{"formula": "half-Heusler ZrPtSn", "xc": "the RPA on formation and cohesion (on PBE's orbitals)", "E_f (RPA) [eV/atom]": -1.13}
{"formula": "lithium manganate", "sg": "Imma", "measured": "LiMn2O4 (Fd-3m): density = 4.31 g/cm³", "xc": "r2SCAN", "crystal density [g cm⁻³]": 4.31, "ΔE vs. competing phases [meV/atom]": 2, "E_coh [eV/atom]": 4.92}
{"formula": "Ca3NpSi4", "sg": "Pmm2", "xc": "r2SCAN", "max. atomic moment [μ_B]": 3.93, "magnetic polarization J [T]": 0.00, "absolute spin polarisation at the Fermi level [%]": 0.0, "E(lowest non-FM order) − E(FM) [meV per magnetic atom]": -9}
{"formula": "HoLuS3", "sg": "R3", "xc": "r2SCAN", "crystal density [g cm⁻³]": 5.72, "ΔE vs. competing phases [meV/atom]": 20}